Calculated properties

| crystal | symmetry | case | functional | remark | ¹⁷O A-tensor eigenvalue of smallest magnitude [MHz] | principal component of A(¹⁷O) with the second-largest magnitude [MHz] | largest-magnitude principal value of the ¹⁷O hyperfine tensor [MHz] | core-polarisation term of the isotropic ¹⁷O HFCC [MHz] |
|---|---|---|---|---|---|---|---|---|
| monoclinic ZrO2 | P21/c | In on Zr's site, charge 0, spin 1/2, about C1 symmetry, nucleus: O with 3 Zr at 2.10 to 2.17 Å and 1 O at 2.33 Å, 2.33 Å from the atom with the most spin | HSE06 | a lower, rearranged state exists | -0.14 | -1.03 | -139 | 39.7 |
| rutile germanium dioxide | - | Pd_Ge, charge -1, spin 1/2, about C2h symmetry, nucleus: O with 3 Ge at 1.84 to 1.90 Å, 4.4 Å from the atom with the most spin, mean of 2 alike | HSE06 | - | -17.2 | -17.3 | -22.9 | 1.07 |
| hafnon (hafnium silicate) | - | Mn_Hf, charge +2, spin 5/2, about Cs symmetry, nucleus: O with 1 Si at 1.64 Å and 1 Hf at 2.15 Å, 2.83 Å from the atom with the most spin, mean of 2 alike | HSE06 | - | 7.74 | 8.81 | -53.3 | 17.4 |
| monoclinic gallium oxide | - | (S_O + In_Ga) complex, charge +1, spin 1/2, on the O site with 3 Ga at a mean 1.91 Å and the Ga site with 6 O at a mean 2.00 Å, about C1 symmetry, nucleus: O with 3 Ga at 1.88 to 2.06 Å and 1 In at 2.18 Å, 3.05 Å from the atom with the most spin | HSE06 | this charge is never the stable one | -6.99 | -7.23 | -20.1 | 3.40 |